Computed values

compound; case; theory; remark; result
amorphous InGaZnO4 bearing 6.9 OH groups per square nanometer; "Br atom (in Br2HOSn; bonded to Sn; one of 2 alike) of the adsorbed product of the step O-SnBr3* + H2O → O-SnBr2(OH)* + HBr (earlier: SnBr4 binds at O-H and loses Br as HBr), surface concentration Γ = 0.86 nm⁻²"; HSE06 ΔSCF on r²SCAN+rVV10 geometries; "not checked against measurements; one small patch, and a learned potential made the glass; the surface is metastable, as it has a lower form; the product may have lower forms"; core-level Br 3d5/2 binding-energy shift (relative to Br bonded to Sn in gaseous SnBr4) -2.42 eV
CoSi2(111) (bare, Si-Co-Si termination); "Br atom (bonded to Ti, and to Si and Co of the surface; one of 2 alike) of intact adsorbed TiBr4, surface concentration Γ = 0.91 nm⁻²"; RPBE ΔSCF on r²SCAN+rVV10 geometries; "not checked against measurements; partly dissociated, with a bond stretched by over 18%; at best metastable, as a reacted form is lower"; core-level Br 3d5/2 binding-energy shift (relative to Br bonded to Ti in gaseous TiBr4, after adding the adsorbate-free surface's work function) -1.67 eV
hydroxylated monoclinic ZrO2(-111), with 4.5 bridging OH per nm²; "Br atom (in Br3Zr; bonded to Zr, and to Zr of the surface) of the adsorbed product of the step O-H* + ZrBr4 → O-ZrBr3* + HBr, coverage 0.75 per nm²"; PBEsol ΔSCF on r²SCAN+rVV10 geometries; "not checked against measurements; the product may have lower forms"; core-level Br 3d5/2 binding-energy shift (relative to Br bonded to Zr in gaseous ZrBr4) -2.91 eV
Ir(111)-(2×2) with 0.25 ML of O in fcc sites; "Br atom (bonded to Ti, and to Ir of the surface; one of 3 alike) of intact adsorbed TiBr4, surface concentration Γ = 0.98 nm⁻²"; r²SCAN ΔSCF on r²SCAN+rVV10 geometries; "not checked against measurements; at best metastable, as a reacted form is lower; a bond of the surface opens"; "core-level Br 3d5/2 binding-energy shift (relative to Br bonded to Ti in gaseous TiBr4, after adding the adsorbate-free surface's work function) -1.84 eV; initial-state part of the Br 3d5/2 shift (relative to Br bonded to Ti in gaseous TiBr4, after adding the adsorbate-free surface's work function) 0.52 eV; final-state (screening) part of the Br 3d5/2 shift (relative to Br bonded to Ti in gaseous TiBr4, after adding the adsorbate-free surface's work function) -2.36 eV"